crystal, symmetry, system, functional, surface energy σ [J/m^2]
AlAcO3, Pm-3m, "(211) surface, another cut", r2SCAN, 2.77